* GaN (gallium(III) nitride), Fe–O complex (Fe_{Ga}–O_{N}), charge 0, spin 2, about Cs symmetry, nucleus: Ga with 4 N at 1.90 to 1.96 Å, 3.28 Å from the atom with the most spin: PBEsol on HSE06 geometries (remark: the isotropic part lacks core polarization) gallium-69 contact hyperfine constant -7.68 MHz, Ga-69 dipolar hyperfine constant A_dip (A∥ = A_iso + 2A_dip) 0.53 MHz